ScAg5 [P4/mmm] was studied in SCAN, where its theoretical band gap equals 0.00 eV.